DFT results

Calculations on a 2D form of Hf<sub>3</sub>VSSe<sub>7</sub> with PBEsol yield a formation energy of -1.1 eV per atom.
With PBE, we obtain for ScSi<sub>2</sub>TaO<sub>8</sub> [I-4m2, tetragonal] a formation energy of -2.9 eV per atom.
With revPBE, we obtain for Hg<sub>3</sub>S<sub>2</sub>Se [Cc, monoclinic] a formation energy of -0.3 eV per atom.
With PET-MAD-S 1.6 (machine-learned potential), we obtain for ScBN<sub>2</sub> [P-6m2, hexagonal] (remark: doubtful: it includes the strain energy of another functional's geometry) a formation energy of 0.2 eV per atom.
Calculations on HfSnS4 [P2/m] with PET-OMAD-S (machine-learned potential) (remark: doubtful: it includes the strain energy of another functional's geometry) yield a formation energy of -1.0 eV per atom.
Calculations on Ta<sub>5</sub>NbC<sub>6</sub> [P-6, hexagonal] with PBE yield a formation energy of -0.1 eV per atom.
With optB88-vdW, we obtain for Nb<sub>3</sub>VO<sub>8</sub> [Cmmm, orthorhombic] (remark: not the ground state; doubtful: it includes the strain energy of another functional's geometry) a formation energy of -2.9 eV per atom.
Calculations on GeSi3O8 [Fmm2] with PBE (remark: doubtful: it includes the strain energy of another functional's geometry) yield a formation energy of -2.4 eV per atom.
With SevenNet-l3i5 (machine-learned potential), we obtain for Ca<sub>2</sub>ZrSnO<sub>6</sub> [I4/m, tetragonal] a formation energy of -2.7 eV per atom.
Calculations on Sr<sub>2</sub>HfPbO<sub>6</sub> [P4/mmm, tetragonal] with PBEsol (remark: doubtful: it includes the strain energy of another functional's geometry) yield a formation energy of -2.6 eV per atom.
With PBEsol, we obtain for YNaOS [P3m1] a formation energy of -2.0 eV per atom.
Calculations on Ba<sub>2</sub>MgBr<sub>6</sub> [P-3m1, trigonal] with PET-OMAD-S (machine-learned potential) yield a formation energy of -2.0 eV per atom.
Calculations on CsLu<sub>2</sub>CAs [P4mm, tetragonal] with PBE yield a formation energy of -0.4 eV per atom.
With optB88-vdW, we obtain for SnSSe [P2<sub>1</sub>/m, monoclinic] a formation energy of -0.4 eV per atom.
Calculations on Ti<sub>2</sub>Si<sub>4</sub>C<sub>5</sub> [R-3m, rhombohedral] with r2SCAN (remark: doubtful: it includes the strain energy of another functional's geometry) yield a formation energy of -0.3 eV per atom.
Calculations on AgCu4As3S4 [Pm] with PET-OMAD-S (machine-learned potential) yield a formation energy of -0.1 eV per atom.